α-quartz silicon dioxide, B_Si–C_Si pair, ground-state structure at each charge state q; DD-r2SCAN (remark: the pair may not be bound; not checked against measurements); relaxation volume of the defect with charge -1, electron chemical potential at the VBM -47.4 Å3; relaxation volume in charge state -1 with the Fermi level at the conduction band minimum -68.1 Å3; linear strain dependence of the formation energy under in-plane biaxial tension on (001), defect charge -1, Fermi level pinned at the valence band edge 175 meV/%; dE_f/dε for uniaxial stress ∥ [100] (ε > 0 in tension, q = -1, EF = E_VBM, min. over orientations) 46 meV/%; formation energy change per unit tensile strain under [100] uniaxial stress, highest value over orientations, q = -1, EF at the valence band maximum 108 meV/%
pseudomorphic Ti film on the bare ZrN(100) surface; PBEsol (remark: the same calculation in r2SCAN+rVV10 missed its lab check on wetting); ΔE per atom for adding monolayer 1 from unstrained bulk metal (< 0 for wetting) 0.32 eV; formation energy per atom of monolayer 2 relative to the unstrained bulk metal -0.23 eV; formation energy per atom of monolayer 3 relative to the unstrained bulk metal 0.07 eV; change in surface energy on adding the first monolayer, relative to the bulk metal 0.50 J/m^2; binding energy per atom of the first monolayer relative to free atoms (positive = bound) 5.50 eV